Simulation summary

| formula | space group | case | theory | remark | top zone-centre optical mode [cm⁻¹] |
|---|---|---|---|---|---|
| CdZnSeTe | R3m | -3.6% biaxial strain in the (10-10) plane | Stillinger-Weber (force field) | without LO-TO splitting | 308 |